Simulation summary

## [CaCl(H2O)6]⁺ cation in water, pentagonal bipyramidal, S = 0
B3LYP-D4/C-PCM with no outer waters results
bond length d(Ca-Cl): 2.690 Å
minimum Ca–O(H2O) bond distance: 2.414 Å
max. calcium–water bond length r(Ca–Ow): 2.478 Å